DFT results

At the PBEsol ΔSCF on r²SCAN+rVV10 geometries level, a C atom (bonded to 2 C and Si) of intact adsorbed SiPh(OMe)3 on dried amorphous SiO2, with strained, exposed Si and 1.4 free OH per nm² (coverage 0.69 per nm²) (remark: not checked against measurements; one small patch, and a learned potential made the glass; the surface is metastable, as it has a lower form; at best metastable, as a reacted form is lower) shows a core-level C 1s binding-energy shift (relative to C bonded to 2 C and Si in gaseous SiPh(OMe)3) of 0.82 eV.